| crystal | symmetry | system | method | remark | result |
|---|---|---|---|---|---|
| monoclinic lanthanum iodide La2I5 (001) surface | P2_1/m | 14.7 Å film | optB88-vdW | - | electronic DOS in a window of about ±0.2 eV centered on the Fermi energy 0.615 states/eV per atom |
| monoclinic niobium tin platinum sulfide NbSn2PtS8 | P2/m | 2D slab, 2 layers | LDA | doubtful | electronic DOS in a window of about ±0.2 eV centered on the Fermi energy 0.315 states/eV per atom |
| tetragonal Pt3Cu2 intermetallic | P4/m | (110) facet, 12.9 Å film | GGA-PBEsol | - | electronic DOS in a window of about ±0.2 eV centered on the Fermi energy 0.983 states/eV per atom |
| palladium tin selenide PdSnSe2 | - | (11-20) thin film, about 8 Å thick (on the ordered crystal's own axes) | HSE | - | electronic DOS in a window of about ±0.2 eV centered on the Fermi energy 0.425 states/eV per atom |
| tetragonal Ba2Au intermetallic | I4/mcm | (100) facet, 15.7 Å film | GGA-PBEsol | - | electronic DOS in a window of about ±0.2 eV centered on the Fermi energy 0.969 states/eV per atom |
| Mg6Ga2N | Fm-3m | (111) surface, 19.8 Å film | LDA | - | electronic DOS in a window of about ±0.2 eV centered on the Fermi energy 0.405 states/eV per atom |
| orthorhombic ruthenium boride RuB | Immm | - | LDA | - | electronic DOS in a window of about ±0.2 eV centered on the Fermi energy 0.310 states/eV per atom; mean carrier speed at the Fermi energy 6.147 10⁵ m/s |
| tetragonal Ti3Ir2Pd intermetallic | P4/mmm | (101) facet, 11.1 Å film | r²SCAN | - | electronic DOS in a window of about ±0.2 eV centered on the Fermi energy 0.819 states/eV per atom |